Simulation summary

AlAsSiS [P3m1] by rev-vdW-DF2 => directionally averaged hole effective mass (harmonic mean) 0.422 m0, arithmetic mean of the Voigt and Reuss shear moduli 20.58 GPa, Young's modulus (Voigt–Reuss–Hill average) 51.36 GPa, elastic tensor component C$_{11}$ 122.6 GPa, elastic tensor component C$_{12}$ 27.67 GPa
Pt$_{2}$PdFe$_{9}$ [P4/mmm], -1.5% [001] uniaxial strain, lateral dimensions fixed by PBEsol => calculated VBM–CBM gap 0.00 eV
Pb$_{2}$Hf$_{2}$ZrO$_{8}$ [C2/m], 15 GPa by r²SCAN (remark: doubtful) => CBM effective mass 1.16 m0
Sn6SiGe3 [Imm2], at 1 GPa by r²SCAN => electronic DOS in a window of about ±0.2 eV centered on the Fermi energy 0.064 states/eV per atom
MgCu$_{2}$SiTe$_{3}$S [Pc] by PBEsol (remark: doubtful) => directionally averaged hole effective mass (harmonic mean) 0.384 m0
FePd$_{7}$ [Fm-3m], (110)-plane biaxial strain: +0.75% by SevenNet-0 (machine-learned potential) => atomic volume 15.3 Å^3/atom
Fe$_{5}$PtNi$_{2}$ [I4/mmm] by PET-OMat-S (machine-learned potential) => heat of formation -0.07 eV per atom
Ag$_{6}$AsPO$_{8}$ [R3], (10-10)-plane biaxial strain: -1.5% by evGW0@r2SCAN => calculated minimum direct band gap 2.005 eV